compound & system & theory & remark & ionization energy shift with respect to the bare film (referenced to the bulk band edge, average of both faces) [eV] \\
\hline
antipolar Pbca HfO$_{2}$ (100) slab in vacuum (6 cation layers) & Miller indices referred to a 10.0 × 5.2 × 5.0 Å cell, 3 H$_{2}$O adsorbed per 26 Å² surface cell on each side & r2SCAN+rVV10 & not checked against measurements; the bare film is only metastable; some molecules are loosely bound and turn easily; sensitive to the arrangement of H & -0.09 \\
antipolar Pbca ZrO$_{2}$ (100) slab in vacuum (6 cation layers) & Miller indices referred to a 10.1 × 5.3 × 5.1 Å cell, 1 NH$_{3}$ adsorbed per 27 Å² surface cell on each side & HSE06 on r2SCAN+rVV10 geometries & not checked against measurements; the bare film is only metastable; sensitive to the arrangement of H & -2.03 \\
freestanding GeO$_{2}$ thin film with (100) surfaces and 6 cation layers derived from the orthorhombic α-PbO$_{2}$-type structure (Pbcn) & Miller indices referred to a 4.3 × 5.3 × 4.8 Å cell, 3 H$_{2}$O adsorbed per 25 Å² surface cell on each side & one-shot HSE06 on r2SCAN+rVV10 orbitals and geometries & not checked against measurements; some molecules are loosely bound and turn easily; sensitive to the arrangement of H & -1.96 \\
a free-standing (010) film of 6 cation layers cut from polar orthorhombic (Pca21) Hf0.5Zr0.5O2 & polar axis c, Hf and Zr in alternate planes, with 4 H2O taken up on each face per 27 Å² cell & r2SCAN+rVV10 & not checked against measurements; the bare film is only metastable; some molecules are loosely bound and turn easily; sensitive to the arrangement of H & 0.10 \\